Computed values

formula	method	remark	computed Tauc gap [eV]
a-Si19Ge11Sb8Te62	r2SCAN with HSE06's shift	a learned potential made the glass; this method failed a lab check: Tauc gap, between like materials	0.985